Relaxed structures from a DFT study of a Si vacancy near the interface of nitrided SiO2 on the polar faces of 4H-SiC

They can include metastable forms and reference structures, such as a clean host or a free molecule. Learned potentials proposed many of the starting structures, and made any amorphous part.

A periodic cell (C166H6N26O124Si243, charge -1, net moment 1 μB), relaxed in HSE06:
565
Lattice="10.6704 11.089 0 -11.524 11.089 0 -0.4669 -0.38 26.8402" pbc="T T T"
C -3.531 11.788 0.559
C 7.563 11.788 0.561
C 3.289 7.289 0.703
C 0.205 7.943 0.693
C -9.491 13.149 0.732
C 1.606 13.149 0.732
C 2.863 18.38 0.708
C -0.221 19.033 0.695
C -0.966 2.937 0.821
C -4.76 6.516 0.768
C -1.392 14.028 0.82
C -5.187 17.606 0.764
C 1.216 5.057 0.885
N -2.722 8.785 0.911
N 8.376 8.786 0.912
N -5.69 9.566 0.894
N 5.407 9.565 0.894
N -0.55 10.969 0.921
N 10.546 10.969 0.922
N -6.515 12.465 0.949
N 4.582 12.466 0.95
C 0.79 16.148 0.886
N -1.849 5.822 1.032
N -8.645 10.248 0.965
N 2.453 10.248 0.966
N -4.427 14.697 0.994
N 6.67 14.696 0.996
N -7.328 15.372 0.998
N 3.769 15.373 0.998
N -2.275 16.912 1.03
Si -6.069 7.854 1.306
Si 5.027 7.853 1.304
Si 1.993 8.548 1.347
Si -1.049 9.286 1.315
Si -3.992 10.007 1.276
Si 7.105 10.007 1.278
Si -1.792 12.222 1.328
Si 9.304 12.222 1.329
Si -1.476 20.376 1.317
Si 0.767 3.331 1.445
Si 2.947 5.516 1.445
Si -3.05 7.075 1.422
Si -6.956 10.758 1.387
Si 4.141 10.758 1.387
Si -9.945 11.412 1.38
Si 1.153 11.412 1.379
Si -4.839 12.99 1.369
Si 6.257 12.99 1.371
Si -7.762 13.677 1.385
Si 3.335 13.678 1.386
Si 0.341 14.421 1.444
Si 2.521 16.606 1.446
Si -3.477 18.165 1.422
Si 1.566 19.639 1.35
Si -2.32 4.135 1.454
Si -0.16 6.248 1.485
Si -2.747 15.225 1.453
Si -5.68 15.866 1.456
Si 5.417 15.866 1.458
Si -0.586 17.338 1.485
C -6.103 7.774 3.216
C 4.993 7.773 3.214
C 1.993 8.496 3.241
C -0.97 9.238 3.223
C -3.967 10.03 3.2
C 7.13 10.03 3.202
C -1.839 12.223 3.228
C 9.258 12.222 3.23
C 1.566 19.586 3.244
C -1.397 20.328 3.225
C 0.747 3.333 3.308
C -2.265 4.087 3.317
C 2.883 5.564 3.31
C -0.119 6.287 3.333
C -3.119 7.057 3.294
C -6.954 10.733 3.268
C 4.143 10.733 3.268
C -9.944 11.468 3.266
C 1.153 11.468 3.265
C -4.812 12.945 3.257
C 6.286 12.945 3.259
C -7.809 13.68 3.276
C 3.288 13.681 3.276
C 0.321 14.423 3.308
C -2.692 15.177 3.315
C -5.667 15.918 3.318
C 5.43 15.918 3.319
C 2.457 16.655 3.31
C -0.546 17.378 3.333
C -3.546 18.146 3.293
Si 0.301 1.605 3.899
Si 2.455 3.829 3.926
Si -0.549 4.561 3.936
Si -3.539 5.329 3.936
Si 4.584 6.064 3.919
Si 1.591 6.787 3.921
Si -1.408 7.538 3.917
Si -4.398 8.299 3.874
Si 6.699 8.299 3.873
Si -7.387 9.006 3.879
Si 3.709 9.006 3.877
Si 0.723 9.738 3.885
Si -2.258 10.487 3.858
Si 8.839 10.487 3.86
Si -5.246 11.23 3.892
Si 5.851 11.23 3.894
Si -8.236 11.959 3.907
Si 2.861 11.959 3.906
Si -0.126 12.694 3.897
Si -3.116 13.442 3.902
Si 7.981 13.442 3.905
Si -6.096 14.179 3.912
Si 5.002 14.179 3.912
Si 2.029 14.919 3.926
Si -0.976 15.651 3.934
Si -3.967 16.419 3.935
Si 4.158 17.153 3.92
Si 1.165 17.877 3.921
Si -1.835 18.628 3.918
Si 0.296 20.828 3.887
C 0.301 1.608 5.787
C 2.448 3.834 5.805
C -0.548 4.569 5.811
C -3.539 5.325 5.811
C 4.581 6.065 5.801
C 1.588 6.791 5.806
C -1.409 7.538 5.799
C -4.402 8.284 5.778
C 6.696 8.285 5.777
C -7.386 9.005 5.782
C 3.711 9.005 5.78
C 0.728 9.737 5.778
C -2.26 10.481 5.759
C 8.836 10.481 5.762
C -5.248 11.229 5.789
C 5.85 11.228 5.791
C -8.233 11.963 5.796
C 2.865 11.964 5.795
C -0.126 12.698 5.784
C -3.112 13.442 5.79
C 7.986 13.441 5.794
C -6.091 14.184 5.797
C 5.008 14.184 5.796
C 2.022 14.925 5.804
C -0.975 15.661 5.808
C -3.967 16.416 5.811
C 4.155 17.154 5.803
C 1.162 17.881 5.807
C -1.836 18.628 5.8
C 0.301 20.826 5.781
Si 0.737 3.336 6.416
Si -2.263 4.085 6.414
Si 2.877 5.563 6.42
Si -0.127 6.305 6.416
Si -3.117 7.05 6.424
Si -6.101 7.786 6.426
Si 4.996 7.786 6.423
Si 2.009 8.514 6.428
Si -0.979 9.259 6.415
Si -3.968 10.001 6.41
Si 7.129 10 6.413
Si -6.955 10.73 6.419
Si 4.142 10.73 6.419
Si -9.942 11.46 6.405
Si 1.156 11.46 6.402
Si -1.834 12.2 6.397
Si 9.264 12.199 6.401
Si 6.281 12.95 6.425
Si -4.816 12.95 6.423
Si -7.795 13.69 6.418
Si 3.304 13.691 6.415
Si 0.309 14.427 6.41
Si -2.69 15.175 6.411
Si -5.672 15.914 6.428
Si 5.427 15.914 6.429
Si 2.452 16.654 6.421
Si -0.554 17.395 6.414
Si -3.545 18.141 6.425
Si 1.582 19.603 6.429
Si -1.406 20.349 6.417
C -1.407 1.106 8.276
C 0.738 3.339 8.294
C -2.269 4.092 8.283
C -5.247 4.824 8.314
C 2.879 5.562 8.293
C -0.132 6.31 8.288
C -3.115 7.045 8.311
C -6.101 7.78 8.314
C 4.996 7.78 8.309
C -9.089 8.514 8.323
C 2.008 8.512 8.32
C -0.978 9.262 8.302
C -3.97 9.999 8.299
C 7.127 9.997 8.304
C -6.956 10.729 8.312
C 4.14 10.729 8.312
C -9.938 11.455 8.281
C 1.159 11.457 8.277
C -1.834 12.196 8.271
C -4.816 12.954 8.308
C 6.28 12.953 8.311
C -7.789 13.694 8.293
C 3.311 13.696 8.287
C 0.309 14.432 8.285
C -2.696 15.181 8.28
C -5.675 15.913 8.313
C 2.455 16.655 8.295
C -0.559 17.403 8.287
C -3.542 18.137 8.314
C -1.404 20.352 8.307
Si -1.003 2.84 8.868
Si -3.964 3.595 8.941
Si 1.166 5.1 8.895
Si -1.827 5.808 8.939
Si -2.687 8.773 8.934
Si -11.639 10.987 8.936
Si -0.543 10.987 8.93
Si -3.535 11.72 8.936
Si 7.56 11.72 8.937
Si -6.525 12.457 8.941
Si 4.57 12.456 8.944
Si -9.487 13.17 8.889
Si 1.611 13.176 8.876
Si -1.43 13.929 8.864
Si -4.392 14.685 8.938
Si 0.74 16.19 8.887
Si -2.254 16.897 8.933
Si -5.251 17.639 8.948
Si -3.111 19.864 8.941
Si -4.82 6.549 8.95
Si -7.805 7.282 8.959
Si 3.293 7.277 8.954
Si 0.293 8.023 8.951
Si -5.674 9.498 8.95
Si 5.42 9.497 8.951
Si -8.665 10.238 8.956
Si 2.431 10.236 8.956
Si -7.379 15.418 8.953
Si 3.721 15.419 8.951
Si -0.133 19.114 8.952
C -1.011 2.838 10.713
C -9.476 13.158 10.745
C 1.621 13.173 10.724
C -1.438 13.928 10.71
C 0.742 16.208 10.743
C -3.957 3.6 10.832
C 1.168 5.112 10.752
C -1.821 5.804 10.837
C -4.816 6.548 10.843
C 3.29 7.264 10.848
C -2.691 8.78 10.814
C -5.68 9.488 10.847
C 5.412 9.486 10.849
C -11.631 10.996 10.837
C -0.538 10.998 10.825
C -3.533 11.727 10.83
C 7.562 11.725 10.829
C -6.529 12.457 10.831
C 4.563 12.455 10.836
C -4.384 14.691 10.828
C -2.249 16.895 10.831
C -5.247 17.638 10.84
C -3.108 19.873 10.83
C -7.812 7.275 10.862
C 0.278 8.018 10.851
C -8.671 10.233 10.863
C 2.42 10.23 10.861
C -7.375 15.419 10.857
C 3.724 15.422 10.856
C -0.145 19.113 10.856
Si 0.734 3.34 11.143
Si 0.308 14.432 11.134
Si -1.388 1.148 11.435
Si -2.229 4.068 11.443
Si -3.098 7.055 11.448
Si -1.812 12.236 11.437
Si -4.822 12.966 11.44
Si 6.271 12.965 11.441
Si -2.656 15.157 11.435
Si -3.532 18.141 11.434
Si -5.228 4.826 11.483
Si 2.845 5.544 11.502
Si -0.117 6.282 11.503
Si -6.104 7.755 11.498
Si 4.984 7.754 11.504
Si -9.109 8.499 11.484
Si 1.982 8.491 11.476
Si -0.979 9.284 11.456
Si -3.972 10.003 11.459
Si 7.118 10.003 11.453
Si -6.954 10.729 11.461
Si 4.132 10.724 11.471
Si -9.932 11.488 11.501
Si 1.16 11.495 11.478
Si -7.817 13.691 11.46
Si 3.275 13.694 11.462
Si -5.658 15.915 11.48
Si 2.421 16.635 11.489
Si -0.545 17.373 11.485
Si -1.405 20.375 11.472
C 0.734 3.329 12.865
C 0.301 14.462 12.856
C -1.37 1.174 13.329
C -3.086 7.063 13.31
C 2.117 8.3 13.299
C -1.156 9.273 13.3
C -3.99 10.023 13.342
C 7.111 10.013 13.335
C -6.96 10.715 13.349
C -1.797 12.278 13.335
C -4.841 12.981 13.306
C 6.257 12.975 13.308
C -3.518 18.154 13.295
C -2.191 4.049 13.357
C -5.185 4.837 13.394
C 2.829 5.484 13.439
C -0.124 6.245 13.447
C -6.121 7.725 13.417
C 4.984 7.723 13.424
C -9.127 8.49 13.367
C 4.132 10.707 13.36
C 1.208 11.736 13.357
C -7.833 13.696 13.363
C 3.266 13.715 13.369
C -2.621 15.15 13.35
C -5.617 15.924 13.392
C 2.401 16.601 13.423
C -0.554 17.36 13.436
C -1.411 20.409 13.379
C -9.932 11.507 13.483
Si 0.359 1.841 13.885
Si -2.69 2.36 13.923
Si 2.214 3.728 13.881
Si -0.369 4.384 13.902
Si -3.424 5.339 13.931
Si -7.408 8.986 13.924
Si 8.802 10.56 13.937
Si -5.269 11.258 13.944
Si 5.824 11.25 13.941
Si -0.088 12.97 13.887
Si -3.121 13.459 13.922
Si 1.783 14.836 13.875
Si -0.804 15.499 13.889
Si -3.86 16.429 13.916
Si -1.385 7.587 14.005
Si -4.382 8.273 13.973
Si 6.706 8.267 13.967
Si 3.682 8.979 13.973
Si -2.281 10.575 13.965
Si -8.189 11.978 13.998
Si 2.911 11.973 14.013
Si -6.105 14.221 13.986
Si 4.999 14.223 13.989
Si -1.844 18.682 13.95
Si -6.54 5.963 14.055
Si 4.551 5.966 14.059
Si 1.558 6.716 14.131
Si -10.378 9.749 14.059
Si 1.143 17.829 14.076
C 0.741 3.285 15.176
C 0.299 14.419 15.169
H 6.734 8.268 15.446
O -3.137 5.452 15.539
H -4.38 8.274 15.452
O -7.613 8.946 15.546
O -3.56 16.554 15.528
O -2.704 2.186 15.561
O 3.469 8.935 15.575
O 8.555 10.738 15.572
O -2.56 10.762 15.586
O -7.89 12.062 15.622
O 3.22 12.074 15.628
O -3.148 13.3 15.56
O 4.564 5.68 15.697
N -1.556 7.76 15.704
N -5.23 11.515 15.685
N 5.879 11.501 15.681
N -6.16 14.198 15.747
N 4.957 14.194 15.749
O 4.114 16.753 15.694
N -2.014 18.875 15.664
N 0.309 20.525 15.805
N 1.606 6.786 15.883
N 1.204 17.894 15.856
N 0.761 9.477 16.118
Si 7.497 11.841 16.183
Si -3.609 11.862 16.19
H 0.727 3.255 16.263
Si -8.969 8.447 16.279
Si 2.078 8.489 16.334
Si -6.476 12.563 16.285
Si 4.638 12.555 16.284
H 0.283 14.383 16.256
Si -2.076 6.301 16.437
Si -2.532 17.42 16.424
O -0.73 5.376 16.668
Si -6.51 15.589 16.732
Si 4.576 15.574 16.735
O -1.162 16.546 16.696
Si -1.042 19.874 16.69
Si -0.558 8.745 16.794
Si 0.603 6.213 17.189
Si 0.185 17.358 17.172
O -5.005 5.168 17.73
O -5.386 16.253 17.707
O -3.297 17.863 17.745
O -0.395 18.783 17.717
O -2.864 6.704 17.762
O -0.072 7.543 17.831
O 2.674 8.258 17.836
O -8.519 8.447 17.807
O 7.49 11.939 17.764
O -3.62 11.982 17.769
O -7.593 15.026 17.842
O 3.478 14.991 17.825
O -1.737 20.793 17.825
O -1.434 9.566 17.919
O -6.631 12.609 17.901
O 4.503 12.601 17.901
Si -4.216 6.329 18.526
Si -4.64 17.428 18.518
O 1.155 5.573 18.614
O 0.73 16.757 18.602
O -5.114 7.671 18.692
O 5.966 7.657 18.703
Si 3.554 13.64 18.734
O 0.277 0.664 18.837
O -0.145 11.658 18.798
Si -7.53 13.68 18.75
O 2.088 13.001 18.909
O -9.013 13.081 18.957
Si -1.108 10.42 19.229
Si -1.511 21.568 19.218
Si 2.487 8.772 19.329
Si -8.624 8.865 19.345
O -5.044 10.338 19.312
O 2.081 10.339 19.334
O 6.026 10.313 19.312
Si 7.186 11.447 19.26
Si -3.892 11.488 19.27
O -9.028 10.428 19.384
Si 1.303 11.741 19.51
Si -9.804 11.838 19.57
Si -5.545 8.84 19.724
Si 5.529 8.815 19.746
O 8.569 10.826 19.776
O -2.508 10.912 19.814
O -3.677 5.796 19.949
O -4.07 16.886 19.923
Si 0.671 6.34 19.999
O 3.951 8.746 20.024
O -7.139 8.785 19.959
Si 0.261 17.473 20.021
O -0.965 6.166 20.137
O 1.438 7.787 20.096
O -4.141 12.831 20.134
O 6.965 12.784 20.133
O -1.374 17.297 20.127
O 1.013 18.932 20.081
O -6.915 13.873 20.224
O 4.149 13.852 20.216
O -0.405 9.785 20.59
O -0.804 20.92 20.567
Si -2.304 5.484 20.748
O -2.197 3.854 20.843
Si -2.713 16.597 20.751
O -2.6 14.971 20.869
O 6.237 8.446 21.146
O -4.884 8.463 21.141
O 1.02 11.906 21.116
O -10.104 11.97 21.17
Si -3.207 2.682 21.325
Si -3.62 13.793 21.335
O 1.172 5.635 21.391
O 0.769 16.764 21.394
Si -6.402 13.698 21.741
Si 4.673 13.681 21.729
Si -10.889 10.699 21.83
Si 0.211 10.673 21.816
O -4.989 14.476 21.895
O 6.091 14.452 21.872
O -2.535 6.07 22.231
O -3.46 10.394 22.172
O 7.623 10.401 22.167
O -6.082 12.163 22.173
O 4.993 12.15 22.171
O -2.956 17.21 22.218
O -2.484 1.825 22.499
Si -4.474 9.195 22.5
Si 6.619 9.195 22.503
O -2.905 12.918 22.497
O -0.57 0.078 22.773
O -9.839 9.935 22.803
O 1.247 9.921 22.814
O -0.98 11.188 22.763
O -7.54 14.2 22.756
O 3.55 14.2 22.753
Si 1.283 5.767 22.985
Si -2.54 11.421 22.997
Si 8.541 11.418 23.004
Si 0.865 16.868 22.997
O -5.751 9.814 23.265
O 5.335 9.808 23.26
O -3.759 8.126 23.429
O 1.834 4.362 23.538
Si -3.367 6.577 23.492
O 2.331 6.904 23.455
O 7.343 8.147 23.451
Si -6.226 11.323 23.546
Si 4.858 11.314 23.547
O 1.405 15.455 23.529
Si -3.791 17.686 23.493
O 1.912 18.003 23.463
O -4.701 5.683 23.694
O -5.122 16.788 23.687
O -0.095 6.104 23.754
O -0.519 17.201 23.752
O -7.785 11.296 23.887
O 3.303 11.285 23.9
Si 3.184 3.66 24.034
Si 2.753 14.747 24.032
Si -9.058 10.364 24.162
Si 2.027 10.352 24.168
O -2.889 11.11 24.568
O 8.197 11.102 24.573
O -6.515 7.312 24.688
O 4.574 7.311 24.68
O 4.199 4.677 24.776
Si -5.811 5.857 24.839
Si 5.288 5.864 24.834
O -2.459 6.525 24.809
Si -8.109 7.523 24.799
Si 2.978 7.512 24.792
O 5.72 11.947 24.788
O -5.371 11.952 24.792
O 3.76 15.769 24.778
O -2.88 17.614 24.807
O 2.542 9.04 24.935
O -8.542 9.053 24.927
Si -0.972 6.043 25.107
O -10.004 11.23 25.136
O 1.087 11.224 25.145
O -8.875 13.63 25.075
O 2.216 13.629 25.07
Si -1.395 17.135 25.109
O -0.047 2.165 25.235
O -0.473 13.255 25.235
O -2.819 2.358 25.37
O -3.243 13.453 25.37
O -1.12 4.467 25.492
Si 7.179 11.948 25.522
Si -3.909 11.951 25.519
O -1.54 15.558 25.49
Si 1.432 1.659 25.695
Si 1.003 12.744 25.695
Si -1.359 2.908 25.845
Si -1.784 14 25.844
O 2.544 6.705 26.141
O -0.3 7.136 26.142
O 2.116 17.807 26.144
O -0.724 18.228 26.142
O -5.001 5.868 26.229
O -5.424 16.967 26.224
H 0.789 4.683 26.636
H 0.364 15.773 26.637
